formula & symmetry & case & theory & remark & result \\
\hline
monoclinic Al$_{4}$PAsSb$_{2}$ & Pm & - & PET-OMat-S (machine-learned potential) & - & formation energy -0.32 eV per atom \\
orthorhombic Pb$_{2}$SbNbO$_{6}$ & Amm2 & +0.8% biaxial strain in the (001) plane & DFT-PBEsol & - & longest distance from Sb to its first shell of neighbours 2.112 Å; strain normal to the (001) plane -0.343 % \\
monoclinic Ir$_{2}$CoRh & C2/m & - & SevenNet-l3i5 (machine-learned potential) & not the ground state & shear modulus (Hill average) 109.5 GPa; Young's modulus (Hill average) 291.9 GPa; Poisson's ratio (Hill average) 0.333; longitudinal speed of sound in a polycrystal 5.135 km/s; transverse speed of sound in a polycrystal 2.571 km/s; elastic Debye temperature 358.9 K \\
monoclinic Sn$_{2}$ZnNa$_{6}$ & C2/m & -2.4% biaxial strain in the (010) plane & DFT (r2SCAN) & - & longest distance from Zn to its first shell of neighbours 2.543 Å; strain normal to the (010) plane 0.920 % \\